DFT-PBEsol predicts that LaSO (space group Cmce) (-1.2% biaxial strain in the (010) plane) (remark: doubtful) has a harmonic mean of the directional hole effective masses of 0.948 m₀.

DFT (LDA) gives ordered Ga0.2Al0.8P0.8As0.2 (space group R3m) (+1.2% shear strain between [0001] and [11-20]) a harmonic mean of the directional hole effective masses of 0.313 m₀.

rVV10 gives GeIF3 (space group Cmc21) (at 3 GPa) (remark: doubtful) a harmonic mean of the directional hole effective masses of 1.079 m₀.

SCAN gives ordered Hg0.5Cd0.5S0.75Se0.25 (space group Pmm2) a harmonic mean of the directional hole effective masses of 0.119 m₀ and a median optical transition energy of 4.011 eV.

DFT-r2SCAN gives PbAg2SiO4 (space group I-4) a harmonic mean of the directional hole effective masses of 1.463 m₀.

DFT-PBEsol predicts that BiLuC3N6 (space group R3) (-1% biaxial strain in the (0001) plane) has a harmonic mean of the directional hole effective masses of 1.556 m₀, an elastic strain energy of 0.976 meV per atom and a mean biaxial stress (tension positive) of -0.788 GPa.

DFT (LDA) predicts that GaInBa2O5 (space group Cm) (+0.5% biaxial strain in the (001) plane) has a harmonic mean of the directional hole effective masses of 3.412 m₀.

DFT-PBEsol gives ordered NaTaSe1.5S0.5 (space group P3m1) (-2% biaxial strain in the (0001) plane) a harmonic mean of the directional hole effective masses of 0.498 m₀, an elastic strain energy of 8.992 meV per atom and a mean biaxial stress (tension positive) of -3.709 GPa.

rMGGAC predicts that C6H8O4 (space group P1) (at 4 GPa) (remark: doubtful) has a harmonic mean of the directional hole effective masses of 4.285 m₀.

r2SCAN-L gives Ag2LiPCl6 (space group R3) (remark: doubtful) a harmonic mean of the directional hole effective masses of 1.738 m₀.

r2SCAN+D3(BJ) predicts that ordered BiSbS0.5Te2.5 (space group P2/m) has a harmonic mean of the directional hole effective masses of 0.141 m₀.

DFT-HSE06 gives ordered K1.5Rb1.5H2Cl (space group C2) (remark: doubtful) a harmonic mean of the directional hole effective masses of 2.549 m₀.